## HfNb3P4 (Pm-3m, no. 221)
DFT-HSE06 results
longitudinal sound velocity vl (polycrystalline): 6.613 km s⁻¹
S-wave velocity of the polycrystalline material: 3.823 km s⁻¹
Debye temperature from elastic constants: 497.8 K

## Al3GaPAsSb2 (Amm2, no. 38)
SevenNet-0 (machine-learned potential) results
longitudinal sound velocity vl (polycrystalline): 4.528 km s⁻¹
S-wave velocity of the polycrystalline material: 2.263 km s⁻¹
Debye temperature from elastic constants: 255.9 K

## Mg2SiSe4 (Fd-3m)
SevenNet-0 (machine-learned potential) results
longitudinal sound velocity vl (polycrystalline): 4.921 km s⁻¹
S-wave velocity of the polycrystalline material: 2.419 km s⁻¹
Debye temperature from elastic constants: 284.7 K

## Co4HfZrGe4 (Cmmm, no. 65)
DFT-PBEsol results
longitudinal sound velocity vl (polycrystalline): 5.600 km s⁻¹
S-wave velocity of the polycrystalline material: 3.004 km s⁻¹
Debye temperature from elastic constants: 413.4 K

## Mn2BiS (R-3m)
DFT-PBEsol results
longitudinal sound velocity vl (polycrystalline): 3.716 km s⁻¹
S-wave velocity of the polycrystalline material: 2.098 km s⁻¹
Debye temperature from elastic constants: 268.3 K

## ZrZn6 (Fm-3m, no. 225)
MACE-MPA-0 (machine-learned potential) results
longitudinal sound velocity vl (polycrystalline): 4.410 km s⁻¹
S-wave velocity of the polycrystalline material: 2.288 km s⁻¹
Debye temperature from elastic constants: 287.9 K

## InAlO3 (Pm-3m, no. 221)
SevenNet-l3i5 (machine-learned potential) results
longitudinal sound velocity vl (polycrystalline): 7.066 km s⁻¹
S-wave velocity of the polycrystalline material: 3.738 km s⁻¹
Debye temperature from elastic constants: 572.3 K

## CaMgIn2 (Fm-3m)
DFT-PBEsol results
longitudinal sound velocity vl (polycrystalline): 3.739 km s⁻¹
S-wave velocity of the polycrystalline material: 2.049 km s⁻¹
Debye temperature from elastic constants: 234.2 K

## Fe2GaGe (Fm-3m, no. 225)
PET-OMat-S (machine-learned potential) results
longitudinal sound velocity vl (polycrystalline): 5.527 km s⁻¹
S-wave velocity of the polycrystalline material: 2.825 km s⁻¹
Debye temperature from elastic constants: 411.4 K

## SrRuO4F (C2/m, no. 12)
DFT-PBEsol results
longitudinal sound velocity vl (polycrystalline): 3.340 km s⁻¹
S-wave velocity of the polycrystalline material: 1.414 km s⁻¹
Debye temperature from elastic constants: 177.8 K

## LiIr2 (Fd-3m, no. 227)
MACE-MPA-0 (machine-learned potential) results
longitudinal sound velocity vl (polycrystalline): 3.658 km s⁻¹
S-wave velocity of the polycrystalline material: 1.741 km s⁻¹
Debye temperature from elastic constants: 231.5 K

## ordered Hf0.5Ti0.5Zn2 (Pmmm, no. 47)
DFT-PBEsol results
longitudinal sound velocity vl (polycrystalline): 4.948 km s⁻¹
S-wave velocity of the polycrystalline material: 2.859 km s⁻¹
Debye temperature from elastic constants: 379.5 K

## LiScAgAl (F-43m, no. 216)
DFT-PBEsol results
longitudinal sound velocity vl (polycrystalline): 5.706 km s⁻¹
S-wave velocity of the polycrystalline material: 3.365 km s⁻¹
Debye temperature from elastic constants: 436.2 K

## Nb6PdGa (Pm-3, no. 200)
PET-OMat-S (machine-learned potential) results
longitudinal sound velocity vl (polycrystalline): 5.053 km s⁻¹
S-wave velocity of the polycrystalline material: 2.399 km s⁻¹
Debye temperature from elastic constants: 309.1 K

## NiPt2Au9 (C2/m, no. 12)
DFT-PBEsol results
longitudinal sound velocity vl (polycrystalline): 3.552 km s⁻¹
S-wave velocity of the polycrystalline material: 1.346 km s⁻¹
Debye temperature from elastic constants: 179.9 K

## GaAl2As3 (C222_1, no. 20)
DFT-PBEsol results
longitudinal sound velocity vl (polycrystalline): 5.448 km s⁻¹
S-wave velocity of the polycrystalline material: 3.096 km s⁻¹
Debye temperature from elastic constants: 361.1 K